With r²SCAN, we obtain for Cr<sub>3</sub>Rh<sub>7</sub> (space group C2/m) a magnetization M of 0.00 μB per atom. With r²SCAN, we obtain for GdMgIn (space group P-62m) an incompressibility of 56 GPa. Calculations on an As<sub>i</sub> center in Ca<sub>5</sub>Ga<sub>6</sub>O<sub>14</sub> (space group Cmc2<sub>1</sub>) with r2SCAN, against HSE06's band edges yield a donor energy level below the bottom of the conduction band of 1.66 eV, an acceptor ionization energy of 3.25 eV and a deepest defect level measured from the nearest band edge of 2.10 eV. Calculations on CuCdAlTe<sub>3</sub> (space group C222<sub>1</sub>) with r2SCAN+rVV10 yield a vertical energy gap from the conduction band edge to the next band up of 0.54 eV, a smallest energy separation to the next band among states near the valence band maximum of 0.00 eV, a minimum eigenvalue of the hole effective-mass tensor of 0.71 m_e, a highest hole effective mass in any crystal direction of 0.82 m_e, an abs(E<sub>v</sub>↑ − E<sub>v</sub>↓) of 0.00 eV and a vertical energy spacing from the valence band edge to the next band below of 0.02 eV. With rev-vdW-DF2, we obtain for Ge<sub>3</sub>TeSe<sub>2</sub> (space group P3m1) an E<sub>f</sub> of -0.20 eV/atom. Calculations on Zr3AlC2 (space group P-3m1) with r2SCAN+rVV10 yield an incompressibility of 148 GPa. With r²SCAN, we obtain for thenardite-type cadmium orthosilicate a static ε<sub>r</sub> of 10.8. With r2SCAN+rVV10, we obtain for CaY<sub>6</sub>Te<sub>8</sub> (space group Fm-3m) a density ρ of 5.74 g cm⁻³, an energy above the convex hull of competing phases of 24 meV atom⁻¹, an atomisation energy per atom of 4.88 eV/atom and a density of states at the Fermi level of 0.32 per eV per atom. With HSE06, we obtain for double perovskite Ba<sub>2</sub>YSbO<sub>6</sub> a magnetization M of 0.00 μB per atom. Calculations on In2BiAs (space group I-42d) with r²SCAN yield a density ρ of 6.43 g cm⁻³, an energy above the convex hull of competing phases of 22 meV atom⁻¹, an atomisation energy per atom of 2.70 eV/atom and a density of states at the Fermi level of 0.00 per eV per atom. With r²SCAN, we obtain for Ba<sub>3</sub>ZnO<sub>4</sub>(010) surface (space group Pnma) (on: cation) an energy change upon CO adsorption on a metal or metalloid ion of -0.27 eV. Calculations on iron mononitride (space group F-43m) with r²SCAN yield a G-modulus of 61 GPa and a tensile modulus of 163 GPa. Calculations on Ba<sub>24</sub>CrTe<sub>15</sub>O<sub>72</sub> (space group P3m1) with r²SCAN yield an E<sub>f</sub> of -2.20 eV/atom. With r2SCAN+U, we obtain for MgNiSi2O6 (space group C2/c) a maximum local magnetic moment of 1.72 μ_B, a μ<sub>0M</sub> of 0.00 T and an E(lowest non-FM order) − E(FM) of -1 meV per magnetic atom. Calculations on Co<sub>3</sub>Be<sub>5</sub>(100) surface (space group Im-3m) (ISPIN = 1) with r²SCAN yield a surface energy σ of 2.92 J/m^2. Calculations on miassite (Rh<sub>17</sub>S<sub>15</sub>) with revTPSS yield a density ρ of 7.64 g cm⁻³ and a density of states at the Fermi level of 0.47 per eV per atom.